Computed values

| crystal | symmetry | system | theory | remark | result |
|---|---|---|---|---|---|
| manganese aluminum boride Mn3AlB4 | Pmmm | neutral missing aluminum atom, 32 atoms per supercell | DFT (r2SCAN) | - | density of states within about 0.4 eV of the Fermi energy 0.476 states/eV per atom; spin polarization near EF -23.90 % |
| MgIr2Sn2 intermetallic | Pmmn | - | DFT (r2SCAN) | - | density of states within about 0.4 eV of the Fermi energy 0.379 states/eV per atom |
| GeSi12C3 | Cm | nitrogen substitutional on carbon (site 1 of 3), 1 of 6 replaced | DFT (PBEsol) | doubtful: the cells may differ in a second way, such as a distortion that only some of them made, so their differences needn't come from the stated change | density of states within about 0.4 eV of the Fermi energy 0.126 states/eV per atom |
| barium strontium niobium oxide Ba3SrNb2O9 | P-3m1 | rhenium substitutional on niobium, Re doping level: 16.7% | hybrid DFT (HSE06) | - | computed largest gap near EF 2.046 eV; computed energy of the lowest unoccupied state relative to the highest occupied state 1.425 eV; net spin magnetic moment per cell 2 μ_B; highest spin moment of any atom 1.580 μ_B |